compound, symmetry, system, method, remark, result
orthorhombic Sc₂BaTe₄, Cmcm, -, vdW-DF3-opt2, -, computed gap between the highest occupied and lowest unoccupied levels 0.138 eV
pyrite-type PbO₂, -, "Ir_Pb defect, on 1 of 8 sublattice sites", GGA-PBEsol, "doubtful: the moment doesn't fit the electron count, so bands are partly filled on this k-mesh", computed gap between the highest occupied and lowest unoccupied levels 0.000 eV
alpha-AlF₃, R-3c, "O_F defect, on 1 of 24 sublattice sites", DD-RSH-CAM, -, computed gap between the highest occupied and lowest unoccupied levels 9.938 eV; net spin magnetisation per cell 1 μ_B; highest spin moment of any atom 0.785 μ_B
Sc5In3N8, P4mm, "S substituting for N (site 8 of 8), 12.5% S", HSE, -, computed gap between the highest occupied and lowest unoccupied levels 0.000 eV
SrV2P4O14, P-1, "Sb substituting for P (site 1 of 2), 1 in 8", HSE, -, computed gap between the highest occupied and lowest unoccupied levels 2.332 eV; net spin magnetisation per cell 8 μ_B; highest spin moment of any atom 1.655 μ_B
wurtz-stannite CdAg₂SiS₄, -, "Bi_Cd defect, on 1 of 4 sublattice sites", GGA-PBEsol, -, computed gap between the highest occupied and lowest unoccupied levels 0.265 eV
triclinic In₇P₂As₂Sb₃, P1, "V_In⁰ defect (site 1 of 7), 28-atom host supercell", HSE, -, computed gap between the highest occupied and lowest unoccupied levels 0.000 eV
Cu2ZnSiS2Se2, C2, "I substituting for S, 1 in 8", r²SCAN50, -, computed gap between the highest occupied and lowest unoccupied levels 3.145 eV; net spin magnetisation per cell 1 μ_B; highest spin moment of any atom 0.272 μ_B
monoclinic CdAt₃, C2, "Te_At defect (site 1 of 4), on 1 of 24 sublattice sites", HSE, -, computed gap between the highest occupied and lowest unoccupied levels 1.264 eV; net spin magnetisation per cell 1 μ_B; highest spin moment of any atom 0.585 μ_B
CaGeO₃ perovskite, Pnma, "Sn_Ca defect, on 1 of 8 sublattice sites", HISS+SOC, -, computed gap between the highest occupied and lowest unoccupied levels 2.651 eV
trigonal Hg₃Cd₃S₅Te, P3m1, "Al_Hg defect (site 3 of 3), on 1 of 9 sublattice sites", SCAN+rVV10, -, computed gap between the highest occupied and lowest unoccupied levels 0.000 eV
ordered inverse spinel TiZn₂O₄, -, "Fe_Zn defect (4-fold site), on 1 of 8 sublattice sites", evGW0@r²SCAN, -, computed gap between the highest occupied and lowest unoccupied levels 1.620 eV
MgCd3Hg2Te6, P3m1, "Ag substituting for Cd (site 1 of 3), 1 in 9", r²SCAN, -, computed gap between the highest occupied and lowest unoccupied levels 0.000 eV
monoclinic SnAg₂STe₂, Cm, -, PBEsol+D3, "doubtful: the k-points may have missed a band edge, or a crossing of bands", computed gap between the highest occupied and lowest unoccupied levels 0.021 eV
monoclinic Ti₂ZrCaO₇, C2, "P_O defect (site 3 of 4), on 1 of 21 sublattice sites", r²SCAN+D3(BJ)-ATM, -, computed gap between the highest occupied and lowest unoccupied levels 1.181 eV
UMnO4, Imma, "neutral U vacancy, 24-atom cell", HSE, -, computed gap between the highest occupied and lowest unoccupied levels 0.000 eV; net spin magnetisation per cell 14 μ_B; highest spin moment of any atom 3.616 μ_B